| Formula | System | Theory | Remark | Result |
|---|---|---|---|---|
| substitutional Ru on the Si sublattice at the Σ5 (310)[001] symmetric tilt boundary in fluorite CoSi₂ | segregant areal density 1.12 nm^-2 | r²SCAN | a lower structure may exist | minimum Ru-Si internuclear distance 2.32 Å; minimum Ru-Co internuclear distance 2.65 Å; ruthenium solute charge by Bader partitioning -0.84 e; additional expansion perpendicular to the boundary plane vs. the clean boundary -0.05 Å |
| Ru replacing Si at the (131) twin boundary of C54-type TiSi₂ | 2.74 solute atoms per nm², with a the shortest axis and c the longest | r²SCAN | the solute changed the boundary's structure | minimum Ru-Si internuclear distance 2.46 Å; minimum Ru-Ti internuclear distance 2.63 Å; ruthenium solute charge by Bader partitioning -0.98 e; additional expansion perpendicular to the boundary plane vs. the clean boundary 0.05 Å |